| Crystal | Symmetry | Theory | Result |
|---|---|---|---|
| PdSiP | C2/m | r²SCAN | interband ε2 (3 eV) 11; interband ε2 (5 eV) 12 |
| ScNi6As4 | P-6m2 | r²SCAN | resistivity times mean free path along worst axis 21.4 ×10⁻¹⁶ Ω m² |